DFT-r2SCAN gives CuZn₂InS₄ (space group I4̄) a mass density of 4.46 g/cm3, an energy relative to the most stable decomposition products of 4 meV atom⁻¹ and an atomization energy per atom of 3.44 eV per atom.